DFT results

crystal & space group & case & functional & remark & result & experiment \\
\hline
Ta₅Pt & Cmmm & (010) surface, 13.5 Å slab & DFT (PBEsol) & - & density of states within about 0.2 eV of the Fermi level 1.002 states/eV per atom & - \\
BaTa₂O₆ & P-31m & (11-20) surface, 8.0 Å slab & HSE06 hybrid DFT & - & calculated band gap 5.48 eV & bulk BaTa2O6 (orthorhombic): band gap 4.1 eV \\
Cd₄SSe₃ & Pm & neutral Cd self-interstitial (Cdᵢ), supercell size: 32 atoms & r2SCAN meta-GGA & - & largest shift of a host atom 0.354 Å & - \\
W₂Ir₅Pt & Amm2 & - & revTPSS & - & density of states within about 0.4 eV of the Fermi level 0.676 states/eV per atom & - \\
Ga₃Al₂P₃Sb₂ & R3m & Se substituting for Sb (Se_Sb) (next to 4 Ga), 1/8 substitution & MS-PBEl & doubtful: it includes the strain energy of another functional's geometry & substitution energy -0.14 eV & - \\
4H-ZnS & - & Sc substituting for Zn (Sc_Zn) (site 2 of 2), 1/16 substitution & r2SCAN+rVV10 & - & substitution energy -0.48 eV & - \\
SrAc₂S₂H₄ & I4/mmm & neutral S self-interstitial (Sᵢ), vs. pure elements, 45 atoms/cell & DFT (PBEsol) & - & defect formation energy -1.46 eV & - \\
MnCoGa₂ & I4/mmm & Al substituting for Ga (Al_Ga), 1/16 substitution & PET-OMat-S (machine-learned potential) & - & substitution energy -0.44 eV & - \\
Sc2Zr2Ag & I4/mmm & (110) surface, 6.7 Å film & SevenNet-l3i5 (machine-learned potential) & - & surface energy 0.84 J/m² & - \\
Cs₂MoOF₅ & - & film, in (100) orientation,, film thickness ~10 Å, {110}-oriented with respect to the parent cubic axes, Br in place of the outermost F & HSE12 & - & electron affinity 3.60 eV & - \\
Ga₂GeO₅ & Pnnm & B substituting for Ga (B_Ga) (5-fold site), 1/8 substitution & HSE06 hybrid DFT & doubtful: it includes the strain energy of another functional's geometry & substitution energy 0.50 eV & - \\
Pb₇S₄Se₃ & P1 & As substituting for Se (As_Se) (site 2 of 3), 1/6 substitution & HSE06 hybrid DFT & doubtful: it includes the strain energy of another functional's geometry & substitution energy 1.54 eV & - \\
WTi₂O₆ & C222 & Sc substituting for W (Sc_W), 1/4 substitution & optB88-vdW & - & density of states within about 0.4 eV of the Fermi level 0.335 states/eV per atom; spin polarisation near the Fermi level 8.68 %; net spin moment of the cell 4.02 μB; largest spin moment on one atom 0.696 μB & - \\
LuTaO₄ & P2₁/c & neutral Ta self-interstitial (Taᵢ), supercell size: 48 atoms & TASK & - & net spin moment of the cell 1 μB; largest spin moment on one atom 0.362 μB & - \\
BaCaZn & P4/mmm & (110) surface, 10.9 Å slab & HSE06 hybrid DFT & - & work function 2.62 eV & - \\
V₃Co₇ & C2/m & (100) surface, 18.6 Å slab & DFT (PBEsol) & doubtful: the cells may be in different spin or electronic states, so their differences needn't come from the stated change & density of states within about 0.2 eV of the Fermi level 1.006 states/eV per atom & - \\
RbLi2YCl6 & R-3 & neutral Y interstitial, 40-atom cell & DD-r2SCANH & - & calculated widest gap near the Fermi level 5.419 eV; calculated gap between filled and empty levels 2.864 eV; net spin moment of the cell 1 μB; largest spin moment on one atom 0.402 μB & - \\
RhNi2Zn3 & P4/mmm & Au substituting for Ni, 1 in 8 & OFR2 & - & density of states within about 0.4 eV of the Fermi level 0.394 states/eV per atom & - \\
ScTaO₄ & Pmn2₁ & (100) surface, 5.9 Å slab & HISS+SOC & - & calculated band gap 6.50 eV & - \\
Ca₄Mg₂Co₃Rh & C2 & - & MACE-MPA-0 (machine-learned potential) & - & transverse speed of sound in a polycrystal 2.275 km/s; elastic Debye temperature 270.4 K & - \\
SrHOI & Pnma & (010) surface, 10.5 Å film & DFT (PBEsol) & - & calculated smallest direct gap 3.452 eV & - \\
Lu₁₂AsPS₈ & Amm2 & - & HSE06 hybrid DFT & - & volume 20.6 Å³ per atom & - \\
CrRuFeGe & R3m & neutral Cr vacancy, 32-atom cell & DFT (PBEsol) & doubtful & net spin moment of the cell 1.913 μB & - \\
VCr₈ & I4/mmm & - & r2SCAN+rVV10 & - & density of states within about 0.2 eV of the Fermi level 0.530 states/eV per atom & - \\